Crystal, System, Theory, Remark, Result
the reaction dmbd* + O* → CH3C(CH2)C(CH2)CH2* + OH* on Ru(10-15), "dmbd: 2,3-dimethylbutadiene", harmonic transition-state theory on RPBE//rev-vdW-DF2, -, "log10 of the forward rate constant in s⁻¹ (200 °C, per site at unit coverages) -8.7; log10 of the forward rate constant in s⁻¹ (300 °C, per site at unit coverages) -5.0; log10 of the forward rate constant in s⁻¹ (400 °C, per site at unit coverages) -2.4; log10 of the backward rate constant in s⁻¹ (300 °C, per site at unit coverages) -2.0"
gas-phase reaction GeCl3(NHiPr) → GeCl3 + NHiPr, -, r2SCAN-D4//PBE0-D3(BJ), not checked against measurements, bond dissociation enthalpy at 298 K 299.9 kJ/mol
clean (111) facet of Cu2O, "etch step HBr(g) → Br (on 1 Cu) + H (on 1 O) (HBr splitting its H-Br bond, starting over Cu and O), 1.24 nm² slab model", r2SCAN+rVV10, "the surface is metastable, as it has a lower form", zero-point correction to the reaction energy (from the separated reactants to the product) 0.15 eV
AlH(CH3)2F(ads) → AlH(CH3)F(ads) + CH3(ads) on Al3Ta(110) with Al termination, -, harmonic transition-state theory on rev-vdW-DF2, this method missed its lab check on barriers, "log10 of the forward rate constant in s⁻¹ (200 °C) 2.7; log10 of the forward rate constant in s⁻¹ (300 °C) 4.2; log10 of the forward rate constant in s⁻¹ (400 °C) 5.3; log10 of the backward rate constant in s⁻¹ (300 °C, per site at unit coverages) 3.2"
free-standing (100) slab of polar orthorhombic (Pca21) ZrO2 with 6 cation layers, "polar c axis, coverage of 1 NH3 per 26 Å² on each face", r2SCAN+rVV10, not checked against measurements, "mean cation Bader charge in cation layer 1 (counted from the surface, mean of both faces) 2.62 e; mean cation Bader charge in cation layer 2 (counted from the surface, mean of both faces) 2.68 e; mean cation Bader charge in cation layer 3 (counted from the surface, mean of both faces) 2.68 e"
SiO2 on Si3N4 (model 2), O atom (bonded to 3 Si at 1.80 to 1.86 Å; 1.8 Å from the defect's centre; 2.1 Å into the amorphous Si3N4 from the interface) at a Si dangling bond (backed by three N) (charge +1; 2.0 Å into the amorphous Si3N4 from the interface) in a stack, HSE06 ΔSCF, atoms' shifts narrowly missed their lab check; one small model of the interface; includes this model's interface dipole, core-level O 1s binding-energy shift (relative to the mean line inside the amorphous SiO2 without the defect) 1.45 eV
α-cristobalite SiO2(101) with 4.9 single silanols per nm², "O atom (in Cl3HMoO; bonded to H and Mo; accepting an H bond from O, donating an H bond to O) of the adsorbed product of the step O-MoCl4* + H2O → O-MoCl3(OH)* + HCl (earlier: MoCl5 binds at O-H and loses Cl as HCl), coverage 0.61 per nm²", r2SCAN ΔSCF on r2SCAN+rVV10 geometries, not checked against measurements; the product may have lower forms, core-level O 1s binding-energy shift (relative to O bonded to 2 H in gaseous H2O) -2.11 eV; initial-state part of the O 1s shift (relative to O bonded to 2 H in gaseous H2O) 1.46 eV; final-state (screening) part of the O 1s shift (relative to O bonded to 2 H in gaseous H2O) -3.57 eV
HfO2 (amorphous) contacted on both sides by Ti3AlC(001), "Ti atom (bonded to 1 O at 1.99 Å, 1 C at 2.08 Å, 3 Al at 2.97 to 3.18 Å and 2 Hf at 2.99 to 3.16 Å; in the electrode's outer plane) in a stack", PBEsol ΔSCF on r2SCAN geometries, atoms' shifts narrowly missed their lab check; one small model of the interface; the stack's own moments are left out, "core-level Ti 2p3/2 binding energy (from the Fermi level, calibrated to one measured line) 454.85 eV; core-level Ti 2p binding-energy shift (relative to the mean line inside the electrode) 0.23 eV; initial-state part of the Ti 2p shift (relative to the mean line inside the electrode) 0.37 eV; final-state (screening) part of the Ti 2p shift (relative to the mean line inside the electrode) -0.14 eV"
gaseous WF, -, PBE0-D3(BJ), -, dipole moment 2.54 D; HOMO energy -5.77 eV; calculated HOMO-LUMO gap 3.55 eV; zero-point energy 3.9 kJ/mol; standard entropy at 298 K 255 J/(mol K); harmonic wavenumber of the strongest infrared band 645 cm-1
adsorbate-free m-HfO2(-111), A = 1.31 nm² per surface cell, r2SCAN+rVV10, -, highest occupied level of the slab (relative to vacuum) -6.84 eV; lowest unoccupied level of the slab (relative to vacuum) -2.36 eV
bare C54-TiSi2(001), "Si atom (in H7NSi3; bonded to 2 H and N, and to Ti of the surface) of reacted trisilylamine (split into H8NSi3 (on Si and Ti) and H (on Si and Ti)), coverage 0.64 per nm²", r2SCAN ΔSCF on r2SCAN+rVV10 geometries, "not checked against measurements; the thin slab distorts; the surface is metastable, as it has a lower form; other products may be lower", "core-level Si 2p3/2 binding-energy shift (relative to Si bonded to 3 H and N in gaseous SiH3(NSi2H6), after adding the adsorbate-free surface's work function) -3.48 eV; initial-state part of the Si 2p3/2 shift (relative to Si bonded to 3 H and N in gaseous SiH3(NSi2H6), after adding the adsorbate-free surface's work function) -0.40 eV; final-state (screening) part of the Si 2p3/2 shift (relative to Si bonded to 3 H and N in gaseous SiH3(NSi2H6), after adding the adsorbate-free surface's work function) -3.08 eV"
gas-phase protolysis Ta((CH3)3CN)(N(CH3)2)3 + HCl → Ta((CH3)3CN)(N(CH3)2)2Cl + HN(CH3)2, -, r2SCAN-D4//ωB97X-D3(BJ), the same calculation in ωB97M-V missed its lab check on transition metals' reaction enthalpies, reaction enthalpy at 298 K -95.9 kJ/mol